DFT results

aminated monoclinic HfO₂(001) bearing 3.8 μ-NH₂ and 3.8 μ-OH per nm², band of the antisymmetric N-H stretch of weakly hydrogen-bonded NH2 bonded to two Hf (one mode per cell) at the reacting site after the step N-H* + MoO2Cl2 → N-MoO2Cl* + HCl, cell area 1.1 nm²
functional: r2SCAN+rVV10
remark: such values missed their lab check in r2SCAN+rVV10; the product may have lower forms; rough for a hydrogen-bonded group
anharmonic wavenumber ν̃_anh (Morse approximation): 3364 cm⁻¹